{"formula": "tetragonal BeSe₂Zn", "sg": "#122", "xc": "r²SCAN", "r2SCAN Boltzmann-transport lattice thermal conductivity κl along the best-conducting direction at 300 K [W/mK]": 18.11}
{"formula": "rhombohedral Ho₃O₆Sc", "sg": "#148", "xc": "r²SCAN", "r2SCAN Boltzmann-transport lattice thermal conductivity κl along the best-conducting direction at 300 K [W/mK]": 12.95}
{"formula": "orthorhombic CdMg₂S₂Se", "sg": "#36", "xc": "r2SCAN+rVV10", "r2SCAN Boltzmann-transport lattice thermal conductivity κl along the best-conducting direction at 300 K [W/mK]": 7.46}
{"formula": "Mg2SeS", "sg": "Pna21", "case": "temperature: 300", "xc": "r²SCAN", "r2SCAN Boltzmann-transport lattice thermal conductivity κl along the best-conducting direction at 300 K [W/mK]": 12.09, "isotropic average of the lattice thermal conductivity tensor at 300 K without isotopic disorder (phonon Boltzmann equation, r2SCAN meta-GGA) [W/mK]": 11.63, "4-phonon to total scattering rate ratio for heat-carrying modes (phonon BTE, r2SCAN, 300 K) [%]": 9.3, "κ-weighted median phonon MFP (r2SCAN, BTE, 300 K) [nm]": 103.8, "κ_lat along the a axis at 300 K from the phonon Boltzmann equation in r2SCAN [W/mK]": 10.66, "κL along b at 300 K (r2SCAN, phonon BTE) [W/mK]": 10.56}
{"formula": "tetragonal Ag₂GeTe₄Zn", "sg": "#82", "xc": "r2SCAN+rVV10", "r2SCAN Boltzmann-transport lattice thermal conductivity κl along the best-conducting direction at 300 K [W/mK]": 1.24, "gain in phonon thermal conductivity at 300 K on removing isotope scattering (r2SCAN with a dispersion correction) [%]": 0.64}
{"formula": "triclinic Ca₃Ga₃N₅", "sg": "#2", "xc": "r²SCAN", "r2SCAN Boltzmann-transport lattice thermal conductivity κl along the best-conducting direction at 300 K [W/mK]": 4.58}
{"formula": "tetragonal Cd₂GeP₄Sn", "sg": "#82", "xc": "r²SCAN", "r2SCAN Boltzmann-transport lattice thermal conductivity κl along the best-conducting direction at 300 K [W/mK]": 13.96}
{"formula": "rhombohedral indium sulfide (In₂S₃)", "sg": "#167", "xc": "r²SCAN", "r2SCAN Boltzmann-transport lattice thermal conductivity κl along the best-conducting direction at 300 K [W/mK]": 4.44}